| compound | case | method | remark | result |
|---|---|---|---|---|
| amorphous multicomponent oxide with In, Ga and Zn cations in a mole ratio of 4:2:3 | In atom (bonded to 5 O; to 6 O without the defect; 3.04 Å from the defect) at interstitial H (charge -1; as a hydroxyl; nearest metals Zn at 2.5 Å, Zn at 2.5 Å, In at 2.6 Å, In at 2.9 Å and In at 3.0 Å) | LAK on r²SCAN geometries | such values missed their lab check, which had only other elements; a learned potential made the glass; it may ionize in a larger cell; metals trap two of the electrons, and in HSE06 such forms are almost never as stable as charge +1 | ¹¹⁵In C_Q -310 MHz |
| a-InGaZnO₄ (low density, 4.75 g/cc) | In atom (bonded to 5 O at 2.05 to 2.29 Å), defect-free, quenched sample 4 | LAK on r²SCAN geometries | such values missed their lab check, which had only other elements; a learned potential made the glass | ¹¹⁵In C_Q 348 MHz |
| amorphous multicomponent oxide with In, Ga and Zn cations in a mole ratio of 2:1:1 | In atom (bonded to 5 O; to 6 O without the defect; 2.41 Å from the defect) at an O vacancy (charge +2; the missing O was bonded to 2 In and 1 Zn; nearest metals In at 2.2 Å, Zn at 2.4 Å, In at 2.4 Å, In at 3.1 Å and Zn at 3.2 Å) | LAK on r²SCAN geometries | such values missed their lab check, which had only other elements; a learned potential made the glass | ¹¹⁵In C_Q -158 MHz |
| amorphous multicomponent oxide with In, Ga and Zn cations in a mole ratio of 4:1:1 | In atom (bonded to 5 O; 3.13 Å from the defect) at interstitial H (charge +1; as a hydroxyl; nearest metals In at 2.4 Å, In at 2.6 Å, In at 2.7 Å, Zn at 2.7 Å and In at 3.1 Å) | HSE06 on r²SCAN geometries | such values missed their lab check, which had only other elements; a learned potential made the glass | ¹¹⁵In C_Q 329 MHz |
| indium gallium oxide (amorphous, 2 In per 1 Ga) | In atom (bonded to 6 O at 2.10 to 2.39 Å), defect-free, quenched sample 2 | r²SCAN with semicore states | such values missed their lab check, which had only other elements; a learned potential made the glass | ¹¹⁵In C_Q 227 MHz |
| indium zinc oxide (amorphous, 2 In per 1 Zn) | In atom (bonded to 4 O and 1 H; to 5 O without the defect; 2.17 Å from the defect) at an O vacancy holding one H (charge +1; as H on metal; the missing O was bonded to 4 In; nearest metals In at 2.1 Å, In at 2.2 Å, In at 2.6 Å, In at 3.0 Å and In at 3.5 Å) | r2SCAN meta-GGA | such values missed their lab check, which had only other elements; a learned potential made the glass | ¹¹⁵In C_Q 149 MHz; asymmetry η_Q of the quadrupole coupling tensor 0.89 |
| amorphous multicomponent oxide with In, Ga and Zn cations in a mole ratio of 2:2:1 | In atom (bonded to 6 O; 2.67 Å from the defect) at interstitial H (charge -1; as a hydroxyl; nearest metals Ga at 2.3 Å, In at 2.6 Å, In at 2.7 Å, Ga at 2.7 Å and In at 2.9 Å) | r2SCAN meta-GGA | such values missed their lab check, which had only other elements; a learned potential made the glass; the structure isn't a minimum in HSE06; metals trap two of the electrons, and in HSE06 such forms are almost never as stable as charge +1 | ¹¹⁵In C_Q 272 MHz; asymmetry η_Q of the quadrupole coupling tensor 0.65 |
| amorphous multicomponent oxide with In, Ga and Zn cations in a mole ratio of 3:1:1 | In atom (with a share of the trapped electrons; neighbours O at 2.16, 2.22, 2.25, 2.32 and 2.33 Å; nearest metal In at 2.88 Å; 1.8 Å from the defect) at an O vacancy (charge 0; the missing O was bonded to 3 In; nearest metals In at 1.7 Å, In at 1.8 Å, In at 2.2 Å, In at 3.2 Å and Ga at 3.6 Å) | r2SCAN meta-GGA | such values missed their lab check, which had only other elements; a learned potential made the glass | ¹¹⁵In C_Q 175 MHz; asymmetry η_Q of the quadrupole coupling tensor 0.81 |
| indium zinc oxide (amorphous, 1 In per 3 Zn) | In atom (bonded to 5 O; 2.50 Å from the defect) at an O vacancy holding two H (charge +2; as one H on metal and a hydroxyl; the missing O was bonded to 1 In and 3 Zn; nearest metals Zn at 1.9 Å, Zn at 1.9 Å, In at 2.4 Å, Zn at 2.5 Å and Zn at 3.0 Å) | HSE06 on r²SCAN geometries | such values missed their lab check, which had only other elements; a learned potential made the glass | ¹¹⁵In C_Q 274 MHz |
| amorphous multicomponent oxide with In, Ga and Zn cations in a mole ratio of 10:1:1 | In atom (bonded to 6 O at 2.18 to 2.30 Å), defect-free, quenched sample 4 | r2SCAN meta-GGA | such values missed their lab check, which had only other elements; a learned potential made the glass | ¹¹⁵In C_Q 190 MHz; asymmetry η_Q of the quadrupole coupling tensor 0.25 |
| In₂O₃ in the amorphous phase | In atom (with a share of the trapped electrons; neighbours O at 2.14, 2.15, 2.17, 2.18 and 2.27 Å; nearest metal In at 3.12 Å; 2.39 Å from the defect) at an O vacancy (charge 0; the missing O was bonded to 3 In; nearest metals In at 1.9 Å, In at 2.4 Å, In at 3.1 Å, In at 3.7 Å and In at 3.8 Å) | LAK on r²SCAN geometries | such values missed their lab check, which had only other elements; a learned potential made the glass; the structure isn't a minimum in HSE06; it may ionize in a larger cell; includes a lasting rearrangement of the glass | ¹¹⁵In C_Q 174 MHz; asymmetry η_Q of the quadrupole coupling tensor 0.86 |
| indium zinc oxide (amorphous, 5 In per 1 Zn) | In atom (bonded to 6 O; 3.74 Å from the defect) at interstitial H (charge -1; as a hydroxyl; nearest metals Zn at 2.4 Å, Zn at 2.5 Å, In at 2.7 Å, In at 2.7 Å and In at 3.5 Å) | r2SCAN meta-GGA | such values missed their lab check, which had only other elements; a learned potential made the glass; it may ionize in a larger cell; metals trap two of the electrons, and in HSE06 such forms are almost never as stable as charge +1; includes a lasting rearrangement of the glass | ¹¹⁵In C_Q 173 MHz; asymmetry η_Q of the quadrupole coupling tensor 0.57 |
| amorphous In-Ga-Zn oxide (In:Ga:Zn = 3:1:2) | In atom (bonded to 6 O; 3.23 Å from the defect) at an O vacancy (charge +2; the missing O was bonded to 1 In and 2 Zn; nearest metals Zn at 2.2 Å, In at 2.6 Å, Zn at 2.9 Å, Zn at 3.2 Å and In at 3.2 Å) | HSE06 on r²SCAN geometries | such values missed their lab check, which had only other elements; a learned potential made the glass | ¹¹⁵In C_Q 242 MHz |
| indium zinc oxide (amorphous, 1 In per 2 Zn) | In atom (bonded to 5 O at 2.03 to 2.32 Å), defect-free, quenched sample 1 | r²SCAN with semicore states | such values missed their lab check, which had only other elements; a learned potential made the glass; the sign means little, as η is near 1 | ¹¹⁵In C_Q -330 MHz |
| amorphous In-Ga-Zn oxide (In:Ga:Zn = 5:1:3) | In atom (bonded to 6 O; to 5 O without the defect; 2.98 Å from the defect) at interstitial H (charge +1; as a hydroxyl; nearest metals In at 2.5 Å, In at 2.5 Å, In at 3.0 Å, In at 3.0 Å and In at 3.0 Å) | HSE06 on r²SCAN geometries | such values missed their lab check, which had only other elements; a learned potential made the glass; the sign means little, as η is near 1 | ¹¹⁵In C_Q 157 MHz |
| amorphous multicomponent oxide with In, Ga and Zn cations in a mole ratio of 1:3:2 | In atom (bonded to 6 O; 3.89 Å from the defect) at an O vacancy (charge 0; the missing O was bonded to 1 Ga and 3 Zn; nearest metals Zn at 1.4 Å, Ga at 1.6 Å, Zn at 2.0 Å, Zn at 2.0 Å and Ga at 3.1 Å) | HSE06 on r²SCAN geometries | such values missed their lab check, which had only other elements; a learned potential made the glass; the sign means little, as η is near 1 | ¹¹⁵In C_Q 263 MHz |